Computed values

Task: estimate the DFT-r2SCAN result for the (21-30) surface plane of tungsten beryllium silicide W₂Be₃Si (space group No. 194).
Answer: surface energy σ 2.75 J m⁻²